Within DFT (PBEsol), ScBaSiF [P4/nmm] (biaxial ε∥ = -0.75%, (100) plane) is found to have a lowest optical phonon frequency at Γ (imaginary shown as negative) of 65.99 cm^-1. Within MACE-MPA-0 (machine-learned potential), Sc6Bi2SbS3 [C2/m] (+1.6% uniaxial strain along [010]) is found to have a lowest optical phonon frequency at Γ (imaginary shown as negative) of 65.83 cm^-1. ordered Ge0.625Si0.375 [Amm2] was studied in DFT (PBEsol), where its lowest optical phonon frequency at Γ (imaginary shown as negative) equals 64.08 cm^-1. GaBrI2 [P-1] (at 8 gigapascals) was studied in DFT (LDA), where its lowest optical phonon frequency at Γ (imaginary shown as negative) equals 40.34 cm^-1. Ca8BaAs6 [R-3] was studied in DFT (PBEsol), where its lowest optical phonon frequency at Γ (imaginary shown as negative) equals 65.89 cm^-1, its average ε∞ equals 7.894 and its long-wavelength refractive index n∞ averaged over polarisation directions equals 2.810. Within SevenNet-l3i5 (machine-learned potential), NbTa2VC4 [P4/mmm] is found to have a lowest optical phonon frequency at Γ (imaginary shown as negative) of 80.38 cm^-1. CdHOBr [P63mc] (+4.5% equibiaxial strain in (0001), other strain components zero) was studied in DFT (PBEsol), where its lowest optical phonon frequency at Γ (imaginary shown as negative) equals 21.19 cm^-1, its average ε∞ equals 4.207, its long-wavelength refractive index n∞ averaged over polarisation directions equals 2.051 and its optical anisotropy Δn (ne − no) equals -0.127. Within hybrid DFT (HSE06), InK5O2S [P4/mmm] is found to have a lowest optical phonon frequency at Γ (imaginary shown as negative) of -196.3 cm^-1. BaSr2O3 [Immm] was studied in DFT (PBEsol), where its lowest optical phonon frequency at Γ (imaginary shown as negative) equals 74.15 cm^-1, its average ε∞ equals 4.043 and its long-wavelength refractive index n∞ averaged over polarisation directions equals 2.011. Cs2TeBr3Cl3 [Cm] was studied in MACE-MPA-0 (machine-learned potential), where its lowest optical phonon frequency at Γ (imaginary shown as negative) equals 12.61 cm^-1. YLiCl4 [C2/m] (uniaxial strain ∥ [010]: +2%, transverse dimensions constant) was studied in r2SCAN+D3(BJ), where its lowest optical phonon frequency at Γ (imaginary shown as negative) equals 70.13 cm^-1. Within DFT (PBEsol), half-Heusler PtMgSb (+1% equibiaxial strain in (110), other strain components zero) is found to have a lowest optical phonon frequency at Γ (imaginary shown as negative) of 128.9 cm^-1.